DFT results

| formula | space group | system | method | volume [Å³ per atom] |
|---|---|---|---|---|
| trigonal Ru7Rh2Pt5 | P3m1 | under biaxial strain of +0.8% in the (10-10) plane | GGA-PBEsol | 14.1 |